Simulation summary

* monoclinic NbTaO5 (Cm): r²SCAN+rVV10 ⟨ħω_LO⟩ 86 meV